Calculated properties

With QSGW, we obtain for CsCl-type CsI in Pm-3m (r2SCAN+rVV10 optimized structure) a calculated least direct gap of 7.16 eV. In the lab, CsI (Pm-3m) shows a band gap of 6.4 eV (host lattice of activated phosphor).
Calculations on thio-LISICON Li4GeS4 with HSE06 yield a calculated least direct gap of 3.72 eV. Experimentally, Li4GeS4 (Pnma) has a band gap of 4.13 eV (orthorhombic).